Computed values

1. AlC₂Ta₄ in Cmcm, carbon 1s core state, reference: graphite, in space group 194: r2SCAN binding energy relative to the Fermi level 282.93 eV, core-level shift -1.47 eV, initial-state shift -0.32 eV, final-state contribution to the core-level shift -1.15 eV
2. Nb₂₁S₈ in I4/m, sulfur 2p core state, reference: 2H-TaS2, in space group 194: r2SCAN binding energy relative to the Fermi level 163.67 eV, core-level shift 2.86 eV, initial-state shift 2.71 eV, final-state contribution to the core-level shift 0.15 eV
3. L21 Co₂FeGe, cobalt 2p core state, reference: CoTe2, in space group 164: r2SCAN binding energy relative to the Fermi level 778.78 eV, core-level shift 0.72 eV, initial-state shift 0.81 eV, final-state contribution to the core-level shift -0.09 eV
4. Mn₂NdSi₂ in I4/mmm, manganese 2p core state, reference: ferromagnetic MnP, in space group 62: r2SCAN binding energy relative to the Fermi level 638.65 eV, core-level shift -0.05 eV, initial-state shift -0.06 eV, final-state contribution to the core-level shift 0.02 eV
5. Heusler GaRu₂V, gallium 2p core state, reference: gallium, in space group 64: r2SCAN binding energy relative to the Fermi level 1116.17 eV, core-level shift -0.23 eV, initial-state shift -0.50 eV, final-state contribution to the core-level shift 0.26 eV
6. Pt₂SnY₂ in C2/c, yttrium 3d5/2 core state: HSE06 binding energy relative to the Fermi level 155.49 eV
7. B2 AgSc, scandium 2p core state, reference: scandium, in space group 194: r2SCAN binding energy relative to the Fermi level 399.09 eV, core-level shift 0.79 eV, initial-state shift 0.85 eV, final-state contribution to the core-level shift -0.06 eV
8. epsilon-Ag₃Sn, tin 3d core state, reference: white tin, in space group 141: r2SCAN binding energy relative to the Fermi level 484.99 eV, core-level shift 0.09 eV, initial-state shift 0.10 eV, final-state contribution to the core-level shift -0.02 eV
9. Ru₂Y₁₃ in P1̄, yttrium 3d core state, reference: yttrium, in space group 194: r2SCAN binding energy relative to the Fermi level 155.99 eV, core-level shift 0.19 eV, initial-state shift 0.17 eV, final-state contribution to the core-level shift 0.03 eV
10. GeHf₂ in I4/mcm, germanium 3d core state, reference: germanium, in space group 227: r2SCAN binding energy relative to the Fermi level 28.33 eV, core-level shift -1.03 eV, initial-state shift -0.86 eV, final-state contribution to the core-level shift -0.17 eV
11. NbAs in I41md, As 3d5/2 core level: HSE06 (remark: The crystal has few states at the Fermi level, so the lifted electron may raise that level in the supercell, and the energy with it. In r2SCAN such crystals' lines lay up to 0.8 eV above those with the electron taken out) binding energy relative to the Fermi level 40.55 eV
12. OSc₂Si₂Sr₂ in I4/mmm, strontium 3d5/2 core state: HSE06 (remark: The crystal has few states at the Fermi level, so the lifted electron may raise that level in the supercell, and the energy with it. In r2SCAN such crystals' lines lay up to 0.8 eV above those with the electron taken out) binding energy relative to the Fermi level 132.36 eV